Simulation summary

amorphous InGaZnO4 with one O atom replaced by F was studied in HSE06 (relaxed in HSE06) (remark: a learned potential made the glass; not checked against measurements; some of the neutral vacancies are shallow in r2SCAN, and may ionise in a larger cell), where its standard deviation over sites of the Fermi level, counted upwards from the conduction band minimum, at which the ion takes two electrons and parts into a neutral O vacancy and a distant ion (charge +1) equals 0.23 eV.